{"compound": "Si0.5Ge0.5(100)-(2×1), with one F on each dimer atom", "system": "etch step F2(g) → F (on a further Ge and a further Si) + F (on the site's own Si), with the surface's Ge-Si parted (the first reaction of F2 near the Si-Ge dimer bond of (*Ge)2(*GeF)SiF), at a site where one Ge atom starts bonded to F at 1.74, Si at 2.40, Si at 2.41, Si at 2.46 Å, 1.22 nm² cell", "method": "rev-vdW-DF2//r2SCAN+rVV10", "remark": "not checked against measurements; one random arrangement of the alloy", "adsorption energy before reaction (negative if bound) [eV]": -0.13, "reaction energy relative to the separated reactants [eV]": -6.68}
{"compound": "α-cristobalite SiO₂(101) with 4.9 Q3 silanols per nm²", "system": "etch step F2(g) → F (near the surface, with no covalent bond to it) + F (on the site's own Si), with none of the surface's bonds parted, where F isn't free, but shares its unpaired electron with O, 2.1 Å away (the first reaction of F2 near the Si-O back bond of (*O)3SiF), 1.63 nm² cell", "method": "HSE06-D3(BJ)//r2SCAN+rVV10 with a CCSD(T) cluster correction", "remark": "not checked against measurements", "adsorption energy before reaction (negative if bound) [eV]": -0.09}
{"compound": "OH-terminated α-Al₂O₃(0001) with a bridging-OH coverage of 15.3 per nm²", "system": "reaction O-H* + SiH3(NiPr2) → O-SiH3* + HNiPr2 (first ligand exchange), 1.37 nm² cell", "method": "r2SCAN+rVV10", "remark": "not checked against measurements", "adsorption energy before reaction (negative if bound) [eV]": -0.66, "reaction energy from separated reactants to separated products [eV]": -0.66, "E(separated products, best site found) − E(separated reactants) [eV]": -0.86, "ΔE_rxn from the separated reactants to the adsorbed products, prior to desorption [eV]": -1.22, "desorption energy of the gas-phase product [eV]": 0.56}
{"compound": "dimer-reconstructed Si(100)-(2×1) surface with each dimer atom capped by one H", "system": "etch step (*Si)2(*SiH)SiF + HF(g) → (*Si)(*SiH)SiF2 + *SiH (HF breaking the Si-Si back bond), 1.18 nm² cell", "method": "ωB97M-V//r2SCAN+rVV10", "remark": "not checked against measurements", "adsorption energy before reaction (negative if bound) [eV]": -0.38, "reaction energy relative to the separated reactants [eV]": -0.89}
{"compound": "bare amorphous HfO2", "system": "etch step *Hf + *OH + HBr(g) → *Hf-Br + H2O(g) (HBr turning OH into H2O; once the site has reacted with 1 HBr), 1.19 nm² cell", "method": "rev-vdW-DF2//r2SCAN+rVV10", "remark": "not checked against measurements; one patch of a glass that a learned potential made", "adsorption energy before reaction (negative if bound) [eV]": -0.61, "reaction energy from the separated reactants to the separated products [eV]": 0.95, "best-site net reaction energy including product desorption, relative to the separated reactants [eV]": 0.45, "ΔE_rxn (separated reactants → adsorbed products, before desorption) [eV]": 0.22}
{"compound": "otherwise H-covered Si(001)-2×1, with one As atom just under the site", "system": "reaction Ge2H6(g) → GeH3* + GeH3* (dissociative adsorption) at the two atoms of one dimer (bare Si and bare Si), 2.36 nm² cell", "method": "RPBE//r2SCAN+rVV10", "remark": "not checked against measurements", "adsorption energy before reaction (negative if bound) [eV]": 0.34, "reaction energy from separated reactants to product [eV]": -1.03}
{"compound": "amorphous Si₃N₄ surface with 4.3 F/nm² and 4.3 NH/nm²", "system": "etch step (*N)2SiF2 + FNO(g) → (*N)SiF3 + *N(NO) (FNO breaking the Si-N back bond; once the site has reacted with 1 HF), at the Si that starts bonded to F at 1.58, F at 1.58, N at 1.72 and N at 1.74 Å, whose 1.72 Å bond breaks, 1.16 nm² cell", "method": "rev-vdW-DF2//r2SCAN+rVV10", "remark": "not checked against measurements; one patch of a glass that a learned potential made; one site of one small amorphous model; the surface is metastable, as it has a lower form", "reactant adsorption energy (negative if bound) [eV]": -0.41, "reaction energy E_rxn of product formation at the best site located, referenced to infinitely separated reactants [eV]": -1.40}
{"compound": "amorphous InGaZnO₄ surface with an OH density of 6.9 nm⁻²", "system": "reaction O-W(NtBu)2(NMe2)* + H2O → O-W(NtBu)2(OH)* + HNMe2 (co-reactant's ligand exchange; following O-H* + W(NtBu)2(NMe2)2 → O-W(NtBu)2(NMe2)* + HNMe2; the grafted W is bonded to one O and one OH of the surface), 1.16 nm² cell", "method": "ωB97M-V//r2SCAN+rVV10", "remark": "not checked against measurements; one patch of a glass that a learned potential made", "adsorption energy before reaction (negative if bound) [eV]": -0.93, "reaction energy from separated reactants to separated products [eV]": -0.43, "E(separated products, best site found) − E(separated reactants) [eV]": -0.51, "ΔE_rxn from the separated reactants to the adsorbed products, prior to desorption [eV]": -0.48, "desorption energy of the gas-phase product [eV]": 0.05}